* gaseous Pd(OH)(Me-amd), name: (N,N'-dimethylacetamidinato)(hydroxo)palladium: ωB97M-V//ωB97X-D3(BJ) (remark: not checked against measurements) vertical ionisation energy (VIE) 7.99 eV, adiabatic IE 7.57 eV, vertical first electron affinity 0.54 eV, adiabatic electron affinity 1.45 eV, vertical detachment energy of the anion 2.57 eV
* gaseous Mo(EtCp), name: (ethylcyclopentadienyl)molybdenum: CCSD(T)//ωB97X-D3(BJ) vertical ionisation energy (VIE) 6.01 eV, adiabatic electron affinity 1.12 eV
* gaseous Nb(OMe)3, name: trimethoxoniobium: CCSD(T)//ωB97X-D3(BJ) (remark: not checked against measurements) vertical ionisation energy (VIE) 5.82 eV, adiabatic IE 5.73 eV
* gaseous WCl5(py), name: pentachloro(pyridine)tungsten: PBE0-D3(BJ)//ωB97X-D3(BJ) (remark: not checked against measurements) vertical ionisation energy (VIE) 7.92 eV, adiabatic IE 7.75 eV, vertical first electron affinity 2.78 eV, adiabatic electron affinity 3.08 eV, vertical detachment energy of the anion 3.28 eV
* gaseous LaCl3(py), name: trichloro(pyridine)lanthanum: B2GP-PLYP-D3(BJ)//ωB97X-D3(BJ) (remark: not checked against measurements) vertical ionisation energy (VIE) 10.51 eV, adiabatic IE 9.38 eV, vertical first electron affinity 0.74 eV, adiabatic electron affinity 1.34 eV, vertical detachment energy of the anion 1.70 eV
* gaseous NbPhF4, name: tetrafluoro(phenyl)niobium: ωB97M-V//ωB97X-D3(BJ) (remark: not checked against measurements) vertical ionisation energy (VIE) 9.67 eV, adiabatic IE 9.23 eV, vertical first electron affinity 1.36 eV, adiabatic electron affinity 1.96 eV, vertical detachment energy of the anion 2.46 eV
* gaseous In(OH)(Me-amd)2, name: bis(N,N'-dimethylacetamidinato)(hydroxo)indium: PBE0-D3(BJ)//ωB97X-D3(BJ) (remark: not checked against measurements) vertical ionisation energy (VIE) 7.12 eV, adiabatic IE 6.88 eV, AEA (anion rearranges) 0.08 eV, vertical electron detachment energy of the rearranged anion 2.38 eV
* gaseous YH(tBu)2, name: bis(tert-butyl)hydridoyttrium: r2SCAN-D4//ωB97X-D3(BJ) (remark: not checked against measurements) vertical ionisation energy (VIE) 6.81 eV, first adiabatic ionization energy (cation relaxes to a rearranged structure) 6.24 eV, AEA (anion rearranges) 0.72 eV, vertical electron detachment energy of the rearranged anion 0.86 eV